First-principles data

reaction Ir(MeCp)(chd)* → Ir(chd)* + (MeCp)* on Ir(111) precovered with 7.4 O per nm², 1.61 nm² cell, chd: 1,3-cyclohexadiene by harmonic transition-state theory on r2SCAN+rVV10//rev-vdW-DF2 (remark: the same calculation in rev-vdW-DF2 missed its lab check on clean surfaces' barriers; an adsorbed state may be short-lived; the path may rise further; only an estimate, as no saddle converged; may be too fast, as any rise to the separated fragments isn't counted) → base-10 logarithm of the forward reaction rate constant in s⁻¹ at 200 °C 2.1, base-10 logarithm of the forward reaction rate constant in s⁻¹ at 300 °C 4.0, base-10 logarithm of the forward reaction rate constant in s⁻¹ at 400 °C 5.3
reaction AlH<sub>3</sub>Cl* + NiCl* → AlH<sub>2</sub>Cl* + NiHCl* on the Al-terminated NiAl(100) surface by harmonic transition-state theory on rev-vdW-DF2 (remark: this method missed its lab check on barriers) → log10 of the forward rate coefficient in s⁻¹ per surface site at 200 °C, for unit coverages of the reactants 8.6, log10 of the forward rate coefficient in s⁻¹ per surface site at 300 °C, for unit coverages of the reactants 9.5, log10 of the forward rate coefficient in s⁻¹ per surface site at 400 °C, for unit coverages of the reactants 10.0, log10 k<sub>b</sub> (s⁻¹ per site, unit coverages) at 300 °C 7.7